| crystal | space group | functional | remark | piezoelectric constant e$_{11}$ [C m⁻²] | piezoelectric constant e$_{12}$ [C m⁻²] | piezoelectric constant e$_{13}$ [C m⁻²] | piezoelectric constant e$_{14}$ [C m⁻²] | piezoelectric constant e$_{15}$ [C m⁻²] | piezoelectric constant e$_{16}$ [C m⁻²] |
|---|---|---|---|---|---|---|---|---|---|
| TaV2O6 | P1 | r2SCAN+U and HSE06 | signs depend on the cell's orientation | -2.55 | -0.63 | -0.42 | -0.30 | -0.27 | -0.12 |